layered LiCoO2 (space group R-3m), Cl substituting for O, 1 in 14 by DFT (PBE) -> M_tot per cell 1 μB, largest single-site spin moment (m_max) 0.276 μB
InGa₅As₆ (space group Pm), Sn on the As site (Sn(As)) (site 3 of 6), 8.33% Sn by DFT (PBEsol) (remark: doubtful) -> M_tot per cell 0.160 μB, largest single-site spin moment (m_max) 0.017 μB
ScInAlN₃ (space group P3m1), neutral Al vacancy defect (Vac(Al)), 24-atom cell by DFT (PBE) (remark: doubtful: the moment doesn't fit the electron count, so bands are partly filled on this k-mesh) -> M_tot per cell 1.282 μB, largest single-site spin moment (m_max) 0.262 μB
Pb₂SnI₆ (space group P-3m1), neutral Sn vacancy defect (Vac(Sn)), 36-atom cell by PBE+D3(BJ) (remark: doubtful: the moment doesn't fit the electron count, so bands are partly filled on this k-mesh) -> M_tot per cell 1.642 μB, largest single-site spin moment (m_max) 0.123 μB
ilmenite-type LiNbO₃ (space group R-3), neutral Nb vacancy defect (Vac(Nb)), 40-atom cell by DFT (PBEsol) -> M_tot per cell 5 μB, largest single-site spin moment (m_max) 0.808 μB
MgZnGeO₄ (space group C2/m), N on the O site (N(O)) (site 1 of 3), 6.25% N by optB88-vdW -> M_tot per cell 1 μB, largest single-site spin moment (m_max) 0.495 μB
spinel CdCr2S4 (space group Fd-3m), neutral Cr vacancy, 28-atom cell by r2SCAN meta-GGA -> M_tot per cell 18 μB, largest single-site spin moment (m_max) 2.800 μB
Co₂B (space group I4/mcm), Cl on the B site (Cl(B)), 1 in 8 by DFT (PBEsol) (remark: doubtful) -> M_tot per cell 14.28 μB
Sb₂Te₃, P on the Te site (P(Te)) (3-fold site) in a sheet, 8.33% P by AM05 (remark: doubtful) -> M_tot per cell 0.000 μB, largest single-site spin moment (m_max) 0.000 μB
CrBr3 (space group R-3), neutral Cr vacancy, 32-atom cell by rev-vdW-DF2 -> M_tot per cell 18 μB, largest single-site spin moment (m_max) 2.868 μB
HfO2 (space group Pca21), neutral Hf vacancy, 24-atom cell by AM05 (remark: doubtful) -> M_tot per cell 4 μB
Sn₂GeSiO₈ (space group I-4), neutral Sn vacancy defect (Vac(Sn)) (8-fold site), 24-atom cell by DFT (PBEsol) -> M_tot per cell 4 μB, largest single-site spin moment (m_max) 0.449 μB
MgZn₃O₄ (space group Cm), neutral Zn vacancy defect (Vac(Zn)) (site 1 of 3), under -2.4% of biaxial strain in the (11-20) plane, 32-atom cell by DFT-LDA (remark: doubtful: the moment doesn't fit the electron count, so bands are partly filled on this k-mesh) -> M_tot per cell 1.875 μB, largest single-site spin moment (m_max) 0.345 μB
cobalt blue (CoAl₂O₄), neutral Al vacancy defect (Vac(Al)), 28-atom cell by r2SCAN+rVV10 (remark: doubtful) -> M_tot per cell 0.002 μB, largest single-site spin moment (m_max) 2.961 μB
Na3As-type Na₃Sb, Ge on the Sb site (Ge(Sb)), 1 in 6 by DFT (PBEsol) -> M_tot per cell 1 μB, largest single-site spin moment (m_max) 0.211 μB
Mg₂Zn₄S₃Te₃ (space group P3m1), Sb on the S site (Sb(S)) (site 2 of 3), 1 in 9 by PBEsol+D3 (remark: doubtful: the moment doesn't fit the electron count, so bands are partly filled on this k-mesh) -> M_tot per cell 0.549 μB, largest single-site spin moment (m_max) 0.183 μB
H₂CdO₂ (space group P-3m1), neutral Cd vacancy defect (Vac(Cd)), under -1.6% of biaxial strain in the (0001) plane (on the ordered crystal's own axes), 45-atom cell by PBE+D3 -> M_tot per cell 1.95 μB, largest single-site spin moment (m_max) 0.152 μB
NaMgBO₃ (space group C2/c), Ge on the B site (Ge(B)), 16.7% Ge by PBE+D3(BJ) -> M_tot per cell 1 μB, largest single-site spin moment (m_max) 0.634 μB
BN (space group P-6m2), neutral B vacancy defect (Vac(B)) (site 2 of 2), 36-atom cell by DFT-LDA (remark: doubtful: the moment doesn't fit the electron count, so bands are partly filled on this k-mesh) -> M_tot per cell 0.752 μB, largest single-site spin moment (m_max) 0.079 μB
Ga₃PAsSb (space group P3m1), Sn on the Ga site (Sn(Ga)) (next to 1 As and 3 P), 1 in 12 by revPBE (remark: doubtful) -> M_tot per cell 0.216 μB, largest single-site spin moment (m_max) 0.021 μB
Sr2NiTeO6 (space group I4/m), Ca substituting for Sr, 1 in 10 by r2SCAN meta-GGA (remark: not the ground state) -> M_tot per cell 10 μB, largest single-site spin moment (m_max) 1.667 μB
HfZr₄O₁₀ (space group I4/m), Nb on the Hf site (Nb(Hf)), 1 in 4 by r2SCAN meta-GGA -> M_tot per cell 1 μB, largest single-site spin moment (m_max) 0.570 μB
wurtzite GaN (space group P6₃mc), neutral Ga vacancy defect (Vac(Ga)), 36-atom cell by DFT (PBE) -> M_tot per cell 2.998 μB, largest single-site spin moment (m_max) 0.238 μB
HfSnS₃Se (space group P3m1), Cl on the S site (Cl(S)) (site 2 of 3), 1 in 12 by vdW-DF-cx (remark: doubtful) -> M_tot per cell 0.334 μB, largest single-site spin moment (m_max) 0.067 μB